Simulation summary

compound, symmetry, experiment, method, result
CdTh(PO4)2, P-1, -, DFT-r2SCAN, theoretical minimum direct band gap 4.93 eV
Rb3OCl, R-3c, -, DFT-HSE06, theoretical minimum direct band gap 1.82 eV
Ca2NF, Fd-3m, -, DFT-HSE06, theoretical minimum direct band gap 3.00 eV
K2LiAuS2, Cccm, -, DFT-HSE06, theoretical minimum direct band gap 3.51 eV
Sr2Mn2OSe2F2, I4/mmm, -, DFT-HSE06, theoretical minimum direct band gap 3.11 eV
zinc blende gallium nitride, F-43m, "band gap = 3.27 eV (sphalerite), band gap = 3.27 eV (zincblende, direct), density = 6.095 g/cm³ (zincblende)", DFT-HSE06, theoretical minimum direct band gap 3.00 eV; theoretical electronic band gap Eg with SOC included 3.00 eV; theoretical density 6.11 g/cm^3; E_compound − E_competing phases 9 meV atom⁻¹
MgZnGe2As4, I-4, -, DFT-HSE06, theoretical minimum direct band gap 1.22 eV
Cs2U2O7, C2/m, -, DFT-PBEsol, theoretical minimum direct band gap 1.56 eV